clean NiSi(010) (Pnma setting, b the shortest axis), surface Ni atom (bonded to H and 5 Si, and to Si of the adsorbate; 0.1 Å above the adsorbate-free surface's top heavy atom) beside intact adsorbed SiH2(NHtBu)2, areal coverage of 0.44 per square nanometer by r²SCAN ΔSCF on r²SCAN+rVV10 geometries (remark: its lab check passed, but had no case like this; the thin slab distorts; the surface is metastable, as it has a lower form; its calibration, in a metal, may not carry over) → binding energy of the Ni 2p3/2 photoemission line (zero at the Fermi level, calibrated using one measured line) 853.46 eV